Simulation summary

Formula	Symmetry	Theory	Pressure coefficient of the mean refractive index [10⁻³ per GPa]	Largest stress-optical coefficient [per TPa]	Largest longitudinal-mode acousto-optic figure of merit [10⁻¹⁵ s³/kg]	Maximum n⁷p²/(ρv) for Brillouin scattering [10⁻⁹ m² s/kg]
Mg<sub>3</sub>TeSe<sub>2</sub>	Cmc2<sub>1</sub>	r2SCAN+rVV10	2.44	10.14	0.70	30.4